Simulation summary

With r2SCAN meta-GGA, we obtain for a neutral Pd vacancy (site 2 of 2) in Pd3Cu3Sn2 (space group Pmm2) (32-atom cell) an avg. 1NN radial relaxation around the defect (+ outward, − inward) of -0.022 Å and a maximum host-atom displacement of 0.165 Å.

With r2SCAN+rVV10, we obtain for a Ta_Pd⁰ center in Ta2PdSe6 (space group C2/m) (45-atom cell) an avg. 1NN radial relaxation around the defect (+ outward, − inward) of 0.070 Å and a maximum host-atom displacement of 0.333 Å.

Calculations on a V_Sc⁰ center (11-fold site) in Sc5Pd2As (space group Fmmm) (32-atom cell) with r2SCAN meta-GGA yield an avg. 1NN radial relaxation around the defect (+ outward, − inward) of -0.090 Å and a maximum host-atom displacement of 0.602 Å.

With r2SCAN meta-GGA, we obtain for a V_Rb⁰ center in RbGaPH (space group P3m1) (36-atom cell) an avg. 1NN radial relaxation around the defect (+ outward, − inward) of -0.320 Å and a maximum host-atom displacement of 0.409 Å.

Calculations on an In_P⁰ center in In4PAs2Sb (space group P-42m) (32-atom cell) with r2SCAN meta-GGA yield an avg. 1NN radial relaxation around the defect (+ outward, − inward) of 0.182 Å and a maximum host-atom displacement of 0.258 Å.

With r2SCAN+rVV10, we obtain for a V_Se⁰ center (site 2 of 3) in W3MoS2Se6 (space group P-6m2) (36-atom cell) an avg. 1NN radial relaxation around the defect (+ outward, − inward) of -0.061 Å and a maximum host-atom displacement of 0.065 Å.

Calculations on a V_Sr⁰ center in Sr2PAt (space group R-3m) (28-atom cell) with r2SCAN meta-GGA yield an avg. 1NN radial relaxation around the defect (+ outward, − inward) of 0.121 Å and a maximum host-atom displacement of 0.124 Å.

Calculations on a V_Ca⁰ center in Sr5Ca2 (space group C2/m) (28-atom cell) with r2SCAN meta-GGA yield an avg. 1NN radial relaxation around the defect (+ outward, − inward) of 0.013 Å and a maximum host-atom displacement of 0.099 Å.

Calculations on a V_Nb⁰ center (next to 5 Nb and 3 Ta) in Ta2Nb5 (space group C2/m) (28-atom cell) with r2SCAN meta-GGA yield an avg. 1NN radial relaxation around the defect (+ outward, − inward) of -0.118 Å and a maximum host-atom displacement of 0.174 Å.

Calculations on a Nb_Ta⁰ center in ordered Ta0.5Nb0.5Mo3 (space group P4/mmm) (32-atom cell) with r2SCAN meta-GGA yield an avg. 1NN radial relaxation around the defect (+ outward, − inward) of -0.003 Å and a maximum host-atom displacement of 0.005 Å.

Calculations on a Cu_In⁰ center in CuInTe2 (copper indium ditelluride) (space group R3m) (28-atom cell) with r2SCAN meta-GGA yield an avg. 1NN radial relaxation around the defect (+ outward, − inward) of -0.224 Å and a maximum host-atom displacement of 0.278 Å.

With r2SCAN meta-GGA, we obtain for a neutral Ge vacancy (9-fold site) in Ca3Pt2Ge3 (space group P21/m) (32-atom cell) (remark: doubtful: the result may have an error that comes from the set-up or the analysis) an avg. 1NN radial relaxation around the defect (+ outward, − inward) of 0.172 Å.

With r2SCAN meta-GGA, we obtain for a V_Ru⁰ center in RuRh7 (space group Fm-3m) (32-atom cell) an avg. 1NN radial relaxation around the defect (+ outward, − inward) of -0.003 Å and a maximum host-atom displacement of 0.003 Å.

Calculations on a V_Au⁰ center in Fr4AuBr3 (space group Cmmm) (32-atom cell) with HSE06 hybrid DFT yield an avg. 1NN radial relaxation around the defect (+ outward, − inward) of 0.026 Å and a maximum host-atom displacement of 0.032 Å.

With r2SCAN meta-GGA, we obtain for a Nb_Zr⁰ center (site 2 of 2) in Hf2Zr5NbN8 (space group P2/m) (32-atom cell) an avg. 1NN radial relaxation around the defect (+ outward, − inward) of 0.009 Å and a maximum host-atom displacement of 0.033 Å.

With r2SCAN meta-GGA, we obtain for a V_Te⁰ center (site 2 of 3) in Ba2AlTe4 (space group P21/m) (28-atom cell) an avg. 1NN radial relaxation around the defect (+ outward, − inward) of -0.504 Å and a maximum host-atom displacement of 0.579 Å.